First-principles data

Calculations on CoRh5Ir4 (space group P4/mmm) with r²SCAN yield a nearest neighbours (Co–Rh) of 2.59 Å, a nearest neighbours (Ir–Ir) of 2.69 Å and a nearest neighbours (Rh–Rh) of 2.69 Å. Calculations on Y4Ge3S12 (space group R3c) with r²SCAN yield a bulk modulus of 57 GPa. Calculations on K2C3O3N3H (space group Cmcm) with r²SCAN yield a bulk over shear modulus of 2.29, a longitudinal sound speed of 4.86 km/s, a transverse sound speed of 2.56 km/s, a mean sound speed of 2.86 km/s, a Debye temperature of 368 K and a minimum lattice thermal conductivity of 1.0 W/(m K). With r²SCAN, we obtain for Am5Ta2O12 (space group C2/m) a resistivity times mean free path along worst axis of 172 ×10⁻¹⁶ Ω m² and a spin polarisation of current of 100 %.